| Formula | System | Method | Remark | Transition level above valence band of Si0.75Ge0.25 (+1/0) [eV] |
|---|---|---|---|---|
| a Si vacancy near the interface of SiO2 on Si0.75Ge0.25(001) strained to Si | 5.0 Å into the Si0.75Ge0.25 from interface 1, at a site bonded to 1 Ge + 3 Si | r2SCAN meta-GGA | one site in one model; one charge is only metastable; a nearby site is lower; a lower state of another sort isn't counted; not converged with the cell's size; the same calculation in HSE06 missed its lab check | -0.13 |